Calculated properties

| compound | space group | theory | remark | electron effective mass [m_0] |
|---|---|---|---|---|
| Ba1 O6 Pb1 Sn2 | P4/mmm, No. 123 | PBEsol | - | 0.23 |
| Mo1 Se1 Te1 | Pm, No. 6 | PBEsol | doubtful | 0.58 |